Within HSE06 on r²SCAN geometries, an O atom (bonded to 2 Ga and 1 Zn; 3.89 Å from the defect) at interstitial H (charge -1; as a hydroxyl; nearest metals Zn at 2.5 Å, Ga at 2.7 Å, In at 2.7 Å, Zn at 2.7 Å and In at 2.9 Å) in amorphous In-Ga-Zn oxide (In:Ga:Zn = 3:1:1) (remark: such values missed their lab check; a learned potential made the glass; it may ionize in a larger cell; metals trap two of the electrons, and in HSE06 such forms are almost never as stable as charge +1) is found to have a C_Q(¹⁷O) of 5.98 MHz.
Within LAK on r²SCAN geometries, an O atom (bonded to 3 In and 1 Zn; 3.53 Å from the defect) at an O vacancy holding one H (charge +1; as H on metal; the missing O was bonded to 3 In and 1 Ga; nearest metals Ga at 1.9 Å, In at 2.2 Å, In at 2.3 Å, In at 2.7 Å and Zn at 3.0 Å) in amorphous In-Ga-Zn-O (In:Ga:Zn = 3:1:2) (remark: such values missed their lab check; a learned potential made the glass) is found to have a C_Q(¹⁷O) of -3.11 MHz.
An O atom (neighbours Ga at 1.83 Å (which has 4 O), Ga at 1.85 Å (4 O), Zn at 1.97 Å (4 O); 3.06 Å from the defect) at an O vacancy (charge +2; the missing O was bonded to 3 Ga; nearest metals Ga at 2.7 Å, Ga at 2.7 Å, Ga at 3.3 Å, Zn at 3.3 Å and Ga at 3.3 Å) in a-GaZnO (Ga:Zn = 2:1) was studied in r²SCAN (remark: such values missed their lab check; a learned potential made the glass), where its C_Q(¹⁷O) equals 5.72 MHz and its quadrupolar asymmetry equals 0.61.
Within LAK on r²SCAN geometries, an O atom (neighbours Ga at 1.83 Å (which has 4 O), Zn at 1.89 Å (5 O), In at 2.16 Å (5 O); 2.97 Å from the defect) at an O vacancy (charge 0; the missing O was bonded to 2 In and 1 Ga; nearest metals Ga at 1.5 Å, In at 2.4 Å, In at 2.5 Å, Zn at 2.9 Å and Ga at 2.9 Å) in amorphous In-Ga-Zn-O (In:Ga:Zn = 2:3:1) (remark: such values missed their lab check; a learned potential made the glass; the sign means little, as η is near 1) is found to have a C_Q(¹⁷O) of 4.13 MHz and a quadrupolar asymmetry of 1.
Within r²SCAN, an O atom (bonded to 3 In; to 4 In without the defect; 2.69 Å from the defect) at an O vacancy holding one H (charge -1; as H on metal; the missing O was bonded to 3 In; nearest metals In at 1.8 Å, In at 2.0 Å, In at 3.0 Å, In at 3.5 Å and Zn at 3.5 Å) in a-InZnO (In:Zn = 2:1) (remark: such values missed their lab check; a learned potential made the glass; it may ionize in a larger cell; metals trap two of the electrons, and in HSE06 such forms are almost never as stable as charge +1; includes a lasting rearrangement of the glass; the sign means little, as η is near 1) is found to have a C_Q(¹⁷O) of -5.55 MHz and a quadrupolar asymmetry of 0.95.
An O atom (bonded to 3 In and 1 Ga; 3.86 Å from the defect) at interstitial H (charge -1; as a hydroxyl; nearest metals Ga at 2.4 Å, In at 2.6 Å, Ga at 2.7 Å, Ga at 2.8 Å and Ga at 3.1 Å) in amorphous In-Ga oxide (In:Ga = 1:2) was studied in r²SCAN (remark: such values missed their lab check; a learned potential made the glass; metals trap two of the electrons, and in HSE06 such forms are almost never as stable as charge +1; includes a lasting rearrangement of the glass), where its C_Q(¹⁷O) equals 3.25 MHz and its quadrupolar asymmetry equals 0.39.
An O atom (bonded to 4 In; 2.60 Å from the defect) at an O vacancy (charge +2; the missing O was bonded to 4 In; nearest metals In at 2.2 Å, In at 2.5 Å, In at 2.5 Å, In at 2.6 Å and In at 3.1 Å) in amorphous In-Ga-Zn-O (In:Ga:Zn = 4:1:1) was studied in LAK on r²SCAN geometries (remark: such values missed their lab check; a learned potential made the glass), where its C_Q(¹⁷O) equals -2.28 MHz.
Within HSE06 on r²SCAN geometries, an O atom (bonded to 1 In, 1 Ga and 1 Zn; 3.48 Å from the defect) at interstitial H (charge +1; as a hydroxyl; nearest metals In at 2.7 Å, In at 2.8 Å, Zn at 2.9 Å, Zn at 2.9 Å and Ga at 3.1 Å) in amorphous In-Ga-Zn oxide (In:Ga:Zn = 1:1:2) (remark: such values missed their lab check; a learned potential made the glass) is found to have a C_Q(¹⁷O) of 5.75 MHz.